| Crystal | Space group | Case | Functional | Atomic volume [Å3/atom] |
|---|---|---|---|---|
| cubic antiperovskite MgCNi3 | - | - | GGA-PBEsol | 10.7 |
| ScGa2AlO6 | No. 148 | R-3 ordered phase, 100% dissimilar pairs | SevenNet-0 (machine-learned potential) | 10.2 |